Au + Au system (two neutral atoms in free space), lowest electronic state found, head-on collision, vs. center-of-mass energy by scalar-relativistic MP2 (remark: not checked against measurements) => internuclear separation at closest approach for E = 1 eV 1.991 angstrom, internuclear separation at closest approach for E = 3 eV 1.913 angstrom, internuclear separation at closest approach for E = 10 eV 1.758 angstrom, internuclear separation at closest approach for E = 30 eV 1.555 angstrom, internuclear separation at closest approach for E = 100 eV 1.294 angstrom, internuclear separation at closest approach for E = 300 eV 1.042 angstrom
MgO, P interstitial defect by HSE06 hybrid DFT (remark: a lower state may be missing; the host's gap may be too narrow; this method missed its lab check) => E(0/-) - E_VBM 3.85 eV, E_CBM - E(0/-) 2.68 eV
Si, As interstitial defect, defects of charge +1 at 1 × 10²⁰ cm⁻³, no scattering by free electrons or holes by PBEsol (partly with r2SCAN force constants) + T-matrix and Boltzmann transport (remark: the same calculation in r2SCAN missed its lab check on dopants that give free carriers; from a small supercell, whose images affect the defect strongly) => 200 K lattice thermal conductivity 75.9 W/(m·K), 400 K lattice thermal conductivity 42.7 W/(m·K), 600 K lattice thermal conductivity 30.6 W/(m·K)
amorphous InGaZnO_x (In/Ga/Zn molar ratio 2/1/1), Ga atom (bonded to 4 O; 2.70 Å from the defect) at interstitial H (charge -1; as H on metal; nearest metals Zn at 1.6 Å, In at 2.1 Å, Ga at 2.7 Å, Zn at 2.8 Å and In at 3.2 Å) by r2SCAN meta-GGA (remark: not checked against measurements; a learned potential made the glass; usually not the lowest form at this charge; without the cell's charged background, about 0.2 eV higher per unit of positive charge; with the core hole its sign may differ) => initial-state Ga 1s core-level binding energy shift relative to the Ga average in the defect-free film -0.23 eV, initial-state Ga 1s core-level shift (CLS) from the same atom's binding energy in the pristine structure 0.00 eV
amorphous Ga2O3 (a-Ga2O3), Ga atom (bonded to 5 O; 3.00 Å from the defect) at interstitial H (charge -1; as a hydroxyl; nearest metals Ga at 2.5 Å, Ga at 2.5 Å, Ga at 2.8 Å, Ga at 3.0 Å and Ga at 3.0 Å) by HSE06 on r2SCAN geometries (remark: such values missed their lab check; a learned potential made the glass; metals trap two of the electrons, and in HSE06 such forms are almost never as stable as charge +1; includes a lasting rearrangement of the glass) => ⁷¹Ga QCC (C_Q) 13.3 MHz
gas-phase reaction AlH2Br → AlH2 + Br by a collision-limit estimate on PBE0-D3(BJ) (remark: not checked against measurements) => upper-limit estimate of log10(k_∞ / s⁻¹) at T = 200 °C -30.2, upper-limit estimate of log10(k_∞ / s⁻¹) at T = 300 °C -22.1, upper-limit estimate of log10(k_∞ / s⁻¹) at T = 400 °C -16.4
gas-phase dipolar dissociation e⁻ + CF2ClCF2Cl → CF2Cl⁺ + CF2Cl⁻ + e⁻, parent molecule: 1,2-dichlorotetrafluoroethane by CCSD(T)//ωB97X-D3(BJ) (remark: not checked against measurements) => thermochemical threshold E_th(0 K) 10.31 eV
bare, unpassivated amorphous InGaZnO4, N atom (bonded to 2 C and Ti, and to Zn of the surface) of intact adsorbed Ti(NMe2)4, surface coverage 0.86 nm⁻² by r2SCAN on r2SCAN+rVV10 geometries (remark: one small patch, and a learned potential made the glass; at best metastable, as a reacted form is lower) => Q_Bader of N (ground state) -1.24 e, N Bader charge (core-hole state, incl. hole charge) -1.20 e, Bader electron gain ΔN of the adsorbate in response to core ionization (overestimates the transferred charge) 0.23
Al(NMe2)3 adsorbed on Si0.5Ge0.5(100)-(2×1), with one H on each dimer atom, coverage 0.82 per nm², intact by r2SCAN+rVV10 (remark: one random arrangement of the alloy; at best metastable, as a reacted form is lower in r2SCAN+rVV10) => shortest non-bonded adsorbate Al to surface H distance 2.31 angstrom, largest-magnitude change in Al-N bond length on adsorption (signed) 0.014 angstrom
Cl-terminated Ge(001)-(2×1) except at the reaction site, reaction Ge2H6(g) → GeH3* + GeH3* (dissociative adsorption) at the two atoms of one dimer (bare Ge and bare Ge), 2.56 nm² supercell by transition-state theory on HSE06-D3(BJ)//r2SCAN+rVV10 (remark: r2SCAN+rVV10 missed its lab check on barriers; a lower path may exist) => log10 of the gas-surface reaction rate in s⁻¹ per free site at a reactant gas pressure of 1 Torr and 300 °C 0.8, log10 of the gas-surface reaction rate in s⁻¹ per free site at a reactant gas pressure of 1 Torr and 400 °C 1.0, log10 of the gas-surface reaction rate in s⁻¹ per free site at a reactant gas pressure of 1 Torr and 500 °C 1.1, log10 k (s⁻¹) for barrier crossing from the adsorbed state, 300 °C 3.6, log10 k (s⁻¹) for barrier crossing from the adsorbed state, 400 °C 4.9, log10 k (s⁻¹) for barrier crossing from the adsorbed state, 500 °C 5.9
the gas-phase dissociative ionization e⁻ + NbOCl → NbCl + O⁺ + 2 e⁻ by ωB97M-V//ωB97X-D3(BJ) (remark: not checked against measurements) => thermochemical threshold E_th(0 K) 21.20 eV
adsorbed Al(CH3) on the (211) surface of iridium, supercell area of 1.09 nm² by rev-vdW-DF2 (remark: not checked against measurements) => mean formation energy per adsorbate at 9.1 per nm², against Al(s), CH4(g) and H2(g) -1.64 eV, mean formation energy per adsorbate at 11.0 per nm², against Al(s), CH4(g) and H2(g) -1.32 eV